Compound & Space group & Method & Volume [Å³/atom] \\
\hline
monoclinic TiGd15O24 & C2 & r²SCAN & 15 \\